First-principles data

According to PBEsol, FeRh4In5 (P4/mmm) has a density ρ of 10.74 g/cm^3, an average distance from each atom to its closest neighbor of 2.747 Å, a length of lattice vector a of 3.147 Å, a length of lattice vector c of 16.25 Å and an average nearest-neighbor distance at the 8-coordinate Rh site of 2.761 Å. At the PBEsol level, ZrV2SiC4 (P3m1, #156) (with the lattice vectors of ZrMo2SiC4) shows an average DOS within approximately ±0.2 eV of the Fermi level of 0.674 states/eV per atom, a spin polarization P close to the Fermi level of 16.72 % and a highest spin magnetic moment among all atomic sites of 0.276 Bohr magnetons.